{"formula": "Zn₃Y₂Si", "sg": "Pmm2, #25", "xc": "r2SCAN meta-GGA", "nearest-neighbour Zn–Si distance [angstrom]": 2.42, "shortest Zn–Zn distance [angstrom]": 2.42, "nearest-neighbour Y–Si distance [angstrom]": 3.07, "nearest-neighbour Y–Zn distance [angstrom]": 3.07}
{"formula": "NbTi₃C₂As₂", "sg": "P3m1, #156", "xc": "r2SCAN meta-GGA", "ħω_p (intraband, unscreened) [eV]": 3.07, "position of the lowest plasmon resonance [eV]": 20.86, "percentage of solar radiation absorbed by an opaque slab [%]": 47, "visible light transmission (VLT) through a 10 nm film [%]": 26, "hyperbolic window width [eV]": 0.00, "absorptive part ε_2 of the interband dielectric function averaged from 800 to 2500 nm": 33}
{"formula": "K₂B₂S₅", "sg": "Pnma, #62", "xc": "r2SCAN+rVV10", "nearest-neighbour B–S distance [angstrom]": 1.76, "nearest-neighbour K–S distance [angstrom]": 3.13}
{"formula": "Ca₃GeAs₄", "sg": "Pnma, #62", "xc": "r2SCAN+rVV10", "nearest-neighbour Ge–As distance [angstrom]": 2.36, "nearest-neighbour Ca–As distance [angstrom]": 2.88}